[rev-vdW-DF2] a 6-atom Ni cluster on bare GaN(10-10), lowest form found, unreacted with the surface (remark: the same calculation in r2SCAN+rVV10 missed its lab check; the flat form isn't level): binding energy per atom against isolated adatoms (positive if bound) = 0.79 eV, energy to detach one atom as an isolated adatom = 0.99 eV, energy per atom relative to the bulk metal = 1.06 eV, energy to split into adsorbed clusters of 4 and 2 atoms = 1.19 eV, energy to split into adsorbed clusters of 3 and 3 atoms = 1.16 eV
[RPBE] Pt_5 cluster on the clean Ta-terminated θ-TaN(0001) surface, lowest form found, unreacted with the surface (remark: the same calculation in r2SCAN+rVV10 missed its lab check): binding energy per atom against isolated adatoms (positive if bound) = -0.12 eV, energy to detach one atom as an isolated adatom = -0.14 eV, energy per atom relative to the bulk metal = -1.55 eV, binding energy per atom against free atoms (positive if bound) = 6.37 eV, energy to split into adsorbed clusters of 3 and 2 atoms = -0.03 eV
[RPBE] a 3-atom In cluster on Cu(111), lowest form found, unreacted with the surface (remark: the same calculation in r2SCAN+rVV10 missed its lab check): binding energy per atom against isolated adatoms (positive if bound) = -0.02 eV, energy to detach one atom as an isolated adatom = -0.01 eV, binding energy per atom against free atoms (positive if bound) = 2.15 eV
[r2SCAN+rVV10] 3-atom W cluster on β-Si3N4(0001) with 6.0 Si-H and 6.0 NH per nm², lowest form found, including any reaction with the surface (remark: this method missed its lab check; it reacts with the surface, and a lower structure may well be missing): binding energy per atom against isolated adatoms (positive if bound) = 2.98 eV, energy per atom relative to the bulk metal = 3.38 eV, binding energy per atom against free atoms (positive if bound) = 4.97 eV
[r2SCAN+rVV10] 3-atom W cluster on CH3-terminated Si(111), with one CH3 per top-layer Si atom, lowest form found, unreacted with the surface (remark: this method missed its lab check; may include a change of the surface itself; rests on an intact structure that is metastable against reacting with the surface; the flat form isn't level): binding energy per atom against isolated adatoms (positive if bound) = 2.70 eV, energy to detach one atom as an isolated adatom = 4.29 eV, energy per atom relative to the bulk metal = 5.39 eV, binding energy per atom against free atoms (positive if bound) = 2.96 eV
[r2SCAN+rVV10] Rh_n (n = 6) on a fluorinated α-Al2O3(0001) slab with 15.3 bridging F per nm², lowest form found, unreacted with the surface (remark: this method missed its lab check; its magnetic state differs between methods): binding energy per atom against isolated adatoms (positive if bound) = 2.75 eV, energy to detach one atom as an isolated adatom = 3.67 eV, energy per atom relative to the bulk metal = 2.85 eV, binding energy per atom against free atoms (positive if bound) = 2.94 eV, energy to split into adsorbed clusters of 4 and 2 atoms = 4.85 eV, energy to split into adsorbed clusters of 3 and 3 atoms = 5.37 eV
[r2SCAN+rVV10] adsorbed cobalt cluster of 3 atoms on graphene, lowest form found, unreacted with the surface (remark: this method missed its lab check): binding energy per atom against isolated adatoms (positive if bound) = 1.25 eV, energy to detach one atom as an isolated adatom = 1.87 eV, binding energy per atom against free atoms (positive if bound) = 2.06 eV
[r2SCAN+rVV10] a 3-atom Ru cluster on α-cristobalite SiO2(101) with 4.9 F per nm², lowest form found, unreacted with the surface (remark: this method missed its lab check; rests on an intact structure that is metastable against reacting with the surface): binding energy per atom against isolated adatoms (positive if bound) = 2.09 eV, energy to detach one atom as an isolated adatom = 4.02 eV, energy per atom relative to the bulk metal = 4.06 eV, binding energy per atom against free atoms (positive if bound) = 2.61 eV